Simulation summary

cubic AlRh (#221), dissolved Mn, rich limits set by the pure elements or spontaneous vacancies, ignoring other compounds
functional: PBEsol on r2SCAN geometries
remark: the same calculation in r2SCAN missed its lab check
equilibrium activation energy of diffusion by Al vacancies, from its most stable site (Rh-rich): 2.82 eV
equilibrium activation energy of diffusion by Al vacancies, from its most stable site (Al-rich): 6.47 eV

tetragonal Al₃Nb (#139), dissolved Cu, rich limits set by the pure elements or spontaneous vacancies, ignoring other compounds
functional: RPBE on r2SCAN geometries
remark: the same calculation in r2SCAN missed its lab check
equilibrium activation energy of diffusion by Al vacancies, from its most stable site (Nb-rich): 3.04 eV
equilibrium activation energy of diffusion by Al vacancies, from its most stable site (Al-rich): 3.64 eV

cubic AlSc (#221), dissolved Ru, rich limits set by the pure elements or spontaneous vacancies, ignoring other compounds
functional: RPBE on r2SCAN geometries
remark: the same calculation in r2SCAN missed its lab check; this route is in doubt
equilibrium activation energy of diffusion by Al vacancies, from its most stable site (Sc-rich): 2.80 eV
equilibrium activation energy of diffusion by Al vacancies, from its most stable site (Al-rich): 3.66 eV